| Formula | Symmetry | System | Theory | Remark | Electron effective mass [m_e] | observed |
|---|---|---|---|---|---|---|
| InN$_{2}$Sc | R$\bar{3}$m | - | optB88-vdW | - | 0.73 | - |
| AlInO$_{3}$ | R3c | uniaxially strained by +1.5% along [1$\bar{1}$00], zero transverse strain | LDA | - | 0.28 | - |
| Ge$_{2}$SSe$_{3}$Sn$_{2}$ | Pm | sheared by +3.6% between the [010] and [001] axes | LDA | doubtful | 0.22 | - |
| Al$_{3}$B$_{5}$N$_{8}$ | Pmm2 | P = 3 GPa | rev-vdW-DF2 | - | 0.71 | - |
| W2MoS3Se3 | - | sheet, +2% biaxial strain in its plane | PBEsol | - | 0.38 | - |
| MgTe$_{4}$Zn$_{3}$ | Pm | - | PBE | - | 0.10 | - |
| Ge$_{2}$S$_{5}$SbSc | - | two-dimensional crystal | AM05 | doubtful: the result may have an error that comes from the set-up or the analysis | 1.35 | - |
| LaYSc2O6 | P-3m1 | - | LAK | - | 0.95 | - |
| AlCoO$_{3}$ | R$\bar{3}$ | - | PBEsol | - | 1.70 | - |
| AgBiO2 | P4mm | - | r²SCAN | - | 1.09 | - |
| Ba$_{2}$O$_{6}$ScTa | Pmm2 | under biaxial strain of -2% in the (010) plane | PBEsol | doubtful | 0.41 | - |
| Al5As4Sb | R3m | -0.8% uniaxial strain along [0001] | PBEsol | - | 0.32 | - |
| 19H-silicon carbide | - | under biaxial strain of +0.75% in the (11$\bar{2}$0) plane | r²SCAN | - | 0.41 | unstrained SiC (phase not stated): electron mass = 0.6 m_e (mean value) |
| AgLaO$_{6}$Ti$_{2}$ | P4/mmm | under biaxial strain of +2.4% in the (001) plane | PBEsol+U | doubtful | 0.72 | - |
| Ge$_{3}$O$_{8}$Si | Immm | under biaxial strain of -3% in the (001) plane | PBEsol+D3 | - | 0.34 | - |
| insoluble anhydrite (calcium sulfate) | - | under biaxial strain of -0.8% in the (001) plane | r²SCAN | - | 0.52 | - |
| sodium chromite (NaCrO$_{2}$) | C2/m | - | PBE | doubtful | 1.23 | - |
| MgTe$_{4}$Y$_{2}$ | P$\bar{6}$m2 | - | r²SCAN | - | 0.97 | - |
| BiSbTe$_{3}$ | - | two-dimensional crystal, strained -3% along both in-plane axes | PBEsol | - | 0.11 | - |
| AsIn$_{2}$P | P$\bar{4}$m2 | - | revTPSS | doubtful: the gap is so narrow that the bands may be inverted | 0.02 | - |
| MoTe$_{4}$W | P$\bar{6}$m2 | - | LDA | - | 0.46 | - |
| Ruddlesden–Popper Li$_{2}$Nb$_{2}$O$_{7}$Sr | I4/mmm | under biaxial strain of -1% in the (001) plane | PBE | - | 0.42 | - |
| antimony triiodide (SbI$_{3}$) | P6$_{3}$ | - | rev-vdW-DF2 | - | 0.42 | - |
| As$_{3}$N$_{5}$ | Imm2 | under biaxial strain of -1.2% in the (100) plane | PBEsol+D3(BJ) | - | 0.27 | - |